MoGeSi (Cmcm), (001) slab, 4.6 Å thick film
functional: optB88-vdW
work function φ: 4.37 eV

VMoPt4 (C2/m)
functional: GGA-PBE
shortest interatomic distance: 2.712 Å

Mg2CdZn3Se6 (P3m1), neutral magnesium vacancy (VMg) (site 1 of 2), 36-site supercell, all Δμ = 0 relative to the elemental phases
functional: SevenNet-l3i5 (machine-learned potential)
E_f: 4.54 eV

Hf3Zr5C2N6 (Pm)
functional: LDA
remark: doubtful: it includes the strain energy of another functional's geometry
formation energy per atom: -2.07 eV atom⁻¹

tetragonal zircon BiVO4 (I41/amd), (110) surface, 5.2 Å film
functional: GGA-PBEsol
average nearest-neighbor distance: 1.798 Å
film thickness measured between the outermost atomic centers: 4.468 Å
shortest interatomic distance: 1.656 Å

Nb4Te3SSe4, nanosheet
functional: SevenNet-l3i5 (machine-learned potential)
remark: doubtful: the cell and its end members may not have kept one structure
enthalpy of mixing from the two-dimensional end members NbSSe and NbTeSe of the same structure type: -16.82 meV per atom

NaTaS3 (Pm-3m)
functional: GGA-PBE
theoretical bandgap: 0.00 eV

NbWSe4 (Pmmn), nanosheet, 1L
functional: GGA-PBE
density of states within about 0.2 eV of the Fermi energy: 0.581 states/eV per atom

Ge3S5Se, nanosheet
functional: GGA-PBE
remark: doubtful
IP: 6.36 eV

Si4GeSn3 (Cm)
functional: GGA-PBE
density of states within about 0.4 eV of the Fermi energy: 0.072 states/eV per atom

Ni3Ga2Sn2 (C2/m), (001) surface, 4.9 Å film
functional: GGA-PBE
density of states within about 0.2 eV of the Fermi energy: 0.655 states/eV per atom

cadmium chloride (R-3m)
functional: PBE+D3(BJ)
remark: doubtful
hole effective mass (harmonic mean over directions): 1.311 m0

lithium hafnate (C2/m), niobium incorporated on the hafnium sublattice (NbHf), doped with 25% niobium
functional: vdW-DF
theoretical maximum gap around the Fermi energy: 2.889 eV
theoretical energy separation between the highest filled and lowest empty states: 0.162 eV

YScInN3 (P3m1), neutral Y-on-In antisite, 24-atom cell
functional: HSE06
theoretical maximum gap around the Fermi energy: 1.994 eV
theoretical energy separation between the highest filled and lowest empty states: 1.994 eV

MoSSe (P3m1), Sb substituting for Mo (site 4 of 4), 8.33% Sb
functional: vdW-DF-C09
theoretical energy separation between the highest filled and lowest empty states: 0.000 eV

PbSnTe2, (110)-cut slab, ~10 Å thick ({100} of the parent cubic lattice)
functional: LDA
IP: 4.33 eV

KMgBi (P4/nmm), (100) slab, 12.2 Å thick film
functional: r²SCAN
IP: 3.66 eV

La3YAs4 (I4/mmm), Hf substituting for Y, 1 in 4
functional: LDA
a-axis lattice constant: 5.966 Å
lattice parameter c: 11.89 Å
⟨d⟩ from the doped site to its 6 NNs: 2.824 Å
ΔV/V (per-atom volumes): -1.360 %

PbGe7 (P3m1), neutral interstitial germanium (Ge_i), calculated in a cell of 32 atoms
functional: LDA
density of states within about 0.4 eV of the Fermi energy: 0.213 states/eV per atom

WMoS3Se (Pm), sheet, 3 layers
functional: optB86b-vdW
hole effective mass (harmonic mean over directions): 0.992 m0

In3Al2P5 (Cm), neutral oxygen in an interstitial position (O_i), 30-site supercell, all Δμ = 0 relative to the elemental phases
functional: GGA-PBE
E_f: -2.35 eV

MnCoF4 (Cmm2), neutral antisite manganese on the cobalt sublattice (MnCo), 24-site supercell, all Δμ = 0 relative to the elemental phases
functional: LAK
remark: doubtful: it includes the strain energy of another functional's geometry
E_f: -1.45 eV

Mg3La3TlGa2 (P3), neutral Ga vacancy (next to 3 La and 6 Mg), 27-atom cell
functional: GGA-PBEsol
remark: doubtful
net spin magnetic moment per cell: 0.000 μB
maximum site-projected spin moment: 0.000 μB

Mo4S3Se5 (P3m1), niobium incorporated on the molybdenum sublattice (NbMo) (site 2 of 4), 1 out of 12
functional: rev-vdW-DF2
remark: doubtful
net spin magnetic moment per cell: 0.163 μB
maximum site-projected spin moment: 0.036 μB